- amorphous In-Ga-Zn oxide (In:Ga:Zn = 4:1:1), O atom (neighbours In at 2.06 Å (which has 5 O), In at 2.12 Å (5 O), In at 2.14 Å (5 O); 2.24 Å from the defect) at an O vacancy (charge +2; the missing O was bonded to 4 In; nearest metals In at 2.3 Å, In at 2.3 Å, In at 2.5 Å, In at 2.6 Å and Ga at 3.7 Å): r2SCAN ΔSCF (remark: not checked against measurements; a learned potential made the glass; without the cell's charged background, about 0.2 eV higher per unit of positive charge) core-electron binding energy shift ΔCEBE of O 1s from the O mean in the defect-free film 0.09 eV
- gaseous ScI⁺, doublet, cation of: scandium monoiodide: ωB97X-D3(BJ) r(Sc-I) 2.556 Å
- one Mo atom adsorbed on free-standing monolayer h-BN perforated by a six-atom (one-ring) hole, where it lands: r2SCAN+rVV10 (remark: this method missed its lab check) d⊥ from the sheet mid-plane 0.01 Å
- Ta (Im3̄m, no. 229), chlorine interstitial (Clᵢ), under 1 bar each of HCl and H2, if no compound forms: PBEsol on rescaled r2SCAN geometries (remark: not checked against measurements) base-10 logarithm of the solid solubility of chlorine at 100 °C in atoms per matrix atom -39.4, base-10 logarithm of the solid solubility of chlorine at 400 °C in atoms per matrix atom -24.0, base-10 logarithm of the solid solubility of chlorine at 800 °C in atoms per matrix atom -16.8
- amorphous In-Ga-Zn oxide (In:Ga:Zn = 5:1:6), O atom (bonded to 1 In and 3 Zn; 2.89 Å from the defect) at an O vacancy (charge +2; the missing O was bonded to 1 In, 1 Ga and 2 Zn; nearest metals In at 2.2 Å, Zn at 2.6 Å, Zn at 2.8 Å, Ga at 2.9 Å and Zn at 3.0 Å): LAK on r2SCAN geometries (remark: such values missed their lab check; a learned potential made the glass; the structure isn't a minimum in HSE06) ¹⁷O quadrupole coupling constant (C_Q) -1.77 MHz
- monoclinic (P21/c) HfO2 with Ce on 6.25% of the cation sites, clamped to the polar phase's (111) plane at 0% biaxial strain, in its own lowest orientation, one quasi-random Hf30Ce2O64 cell: r2SCAN+rVV10 (remark: the monoclinic phase is strongly distorted) average dynamical charge of Ce, Born (transverse) 5.38 e, average dynamical charge of Hf, Born (transverse) 5.24 e, average dynamical charge of O, Born (transverse) -2.62 e
- chlorinated (1̄11) face of monoclinic-phase HfO₂ with 2.3 singly coordinated and 6.9 bridging Cl ligands per nm², reaction Cl* + MoOCl4 → MoOCl5* (bound by one of its O in the place of that Cl), 1.31 nm² cell: optB88-vdW//r2SCAN+rVV10 (remark: r2SCAN+rVV10 missed its lab check on barriers; includes the strain of a crowded layer) surface reaction barrier starting from the adsorbed state 0.89 eV, apparent activation energy relative to the separated reactants 0.18 eV
- h-BN (P63/mmc), Nb on B's site, in the growth that favours it most, with chemical potentials relative to the elements of -0.87 eV for Nb and -0.86 eV for B: r2SCAN+rVV10 with HSE06 band edges (remark: not converged with the cell's size; an unsure finite-size correction; not checked against measurements) defect formation energy ΔHD,q (q = +2, EF = EV) 1.37 eV